Computed values

O-deficient site (V_O) with added N close to the a-HfO<sub>2</sub>/a-InGaZn<sub>4</sub>O<sub>7</sub> interface, 6.7 angstroms inside the InGaZn<sub>4</sub>O<sub>7</sub> (amorphous) from interface 1 by HISS (remark: one site in one model; a lower structure may be missing; the defect moves or rebonds away from this site; includes a wider rearrangement of the stack; not checked against measurements) -> E<sub>b</sub>(N) at constant q = +2 (vs. free N atom, E<sub>b</sub> > 0 means bound) 1.29 eV
clean α-Al<sub>2</sub>O<sub>3</sub>(0001), surface Al atom (bonded to 3 O, and to Cl of the adsorbate; 0.4 Å above the adsorbate-free surface's top heavy atom) beside reacted WOCl4 (split into Cl2OW (on Al and O) and 2 × Cl (on Al)), areal coverage of 0.73 per square nanometer by r2SCAN on r2SCAN+rVV10 geometries (remark: other products may be lower) -> Q<sub>Bader</sub> of Al (ground state) 2.46 e, final-state Bader charge of Al, including the core-hole charge 2.89 e
H/Ge(110) at a coverage of one H on every top-layer Ge atom, etch step F2(g) → 2 F (together on the site's own Ge), with the surface's Ge-Ge and Ge-Ge parted, and Ge-Ge formed (the first reaction of F2 near the Ge-H end group's bond of (*Ge)(*GeH)2GeH), lateral cell size: 1.36 nm² by HSE06-D3(BJ)//r2SCAN+rVV10 with a ωB97M-V cluster correction (remark: not checked against measurements) -> product energy minus the sum of the isolated reactant energies -5.00 eV
otherwise H-terminated Si(110), band of the Si-H stretch of SiH bonded to three Si (2 modes per cell) beside the reacting site before the step SiH2Cl2(g) → SiH2Cl* + Cl* (at two bonded surface atoms (bare Ge and bare Ge)), slab model with a cell area of 1.3 nm² by GGA-PBEsol (remark: not checked against measurements; rough, from few k-points) -> IR intensity per cell summed over both in-plane directions 150 km/mol
amorphous-phase HfAl<sub>2</sub>O<sub>5</sub>, reaction Hf-O + HCl → Hf-Cl + H-O of one molecule with one Hf-O bond, at a single 2.3 Å bond chosen for a low-lying transition state, where the attacked Hf has 7 O neighbours and the leaving O has 2 Al and 1 Hf neighbours at 99° and 128° to that bond, in the product by r2SCAN+rVV10 (remark: a learned potential made the glass; other bonds change too; the molecule falls apart with no barrier; the attacked bond doesn't fully break) -> atoms-in-molecules (AIM) charge on the Hf undergoing attack 2.61 e, Bader effective charge of the departing O atom -1.50 e, Bader charge q of the Cl from the incoming molecule -0.70 e, AIM charge on the hydrogen atom being transferred 0.66 e
GaAs, complex formed by a Zn dopant on a Ga site and a missing As atom, charge-state-specific ground-state geometry by HSE -> V<sub>rel</sub> (q = +2, E<sub>F</sub> = VBM) 21.1 Å^3, defect relaxation volume in charge state +2 at E<sub>F</sub> = E<sub>CBM</sub> 58.6 Å^3, dE_f/dε_∥ ((001) biaxial strain, tension positive, charge state +2, E<sub>F</sub> = E<sub>VBM</sub>) -109 meV/%, rate of change of the formation energy with uniaxial-stress tensile strain along [110], q = +2, Fermi energy at the valence band edge, lowest value over orientations -64 meV/%, maximum strain derivative of the defect formation energy over orientations, uniaxial tension along [110], charge state +2, Fermi level at the VBM -43 meV/%
O vacancy with 2 added F atoms near the amorphous HfO<sub>2</sub>/amorphous InGa<sub>3</sub>Zn<sub>2</sub>O<sub>8</sub> interface, 1.0 angstroms inside the HfO<sub>2</sub> (amorphous) from interface 1 by TASK (remark: one site in one model; one charge is only metastable; the same calculation in HSE06 missed its lab check) -> (+1/0) charge transition level above the VBM of amorphous InGa<sub>3</sub>Zn<sub>2</sub>O<sub>8</sub> -0.73 eV
bare monoclinic ZrO2(-111), N atom (bonded to 2 C and Ta; one of 3 alike) of intact adsorbed Ta(NMe2)5, coverage 0.75 per nm² by r2SCAN ΔSCF on r2SCAN+rVV10 geometries (remark: its lab check passed, but had no case like this; partly dissociated, with a bond stretched by over 18%) -> N 1s BE (vs. E<sub>vac</sub> of the adsorbate-free surface, one-point calibration to experiment) 403.13 eV
InP, complex formed by an O dopant on a P site and an O dopant on a P site, charge 0, C2v symmetry, local vibrational mode: the highest of 5, shared by the defect's O and O by HSE06 at r2SCAN's lattice -> harmonic vibrational frequency (64-site supercell, single k-point) 408 cm⁻¹
amorphous InGaZnO<sub>4</sub> generated with a cooling rate of 3 K/ps, O vacancy holding one H (charge 0; as H on metal; the missing O was bonded to 1 In, 1 Ga and 2 Zn; nearest metals Ga at 2.0 Å, In at 2.1 Å, Zn at 2.1 Å, Ga at 2.9 Å and Zn at 3.3 Å) by r²SCAN (remark: not checked against measurements; a learned potential made the glass; this form is never the stable one in HSE06) -> RMS field spread σ<sub>B</sub> of the whole In, Ga and H EPR hyperfine pattern about its center of gravity 86.3 mT, root-mean-square width of the entire electron spin resonance spectrum arising from indium, gallium and hydrogen hyperfine interactions (neglecting the nucleus that broadens it most) 50.2 mT, spin-density participation ratio normalised to a cell of about 170 atoms 0.047
zinc-blende GaP in F-43m, I on P's site by r²SCAN -> Q<sub>Bader</sub>(I), q = +2 -0.38 e, Q<sub>Bader</sub>(I), q = +1 -0.40 e, Q<sub>Bader</sub>(I), q = 0 -0.39 e
AlN, complex formed by a Ca dopant on an Al site and a Li dopant on an Al site, charge 0, spin 1/2, about C1 symmetry, nucleus: Li with 4 N at 1.87 to 2.04 Å, part of the defect, 2.04 Å from the atom with the most spin by HSE -> ⁷Li isotropic hyperfine coupling constant -4.91 MHz, dipolar HFCC A<sub>dip</sub> of ⁷Li (A∥ = A<sub>iso</sub> + 2A_dip) -2.40 MHz, spin density integrated over the atom's Voronoi cell 0.046 electrons, spin-up minus spin-down p occupation in the atom's PAW sphere 0.004 electrons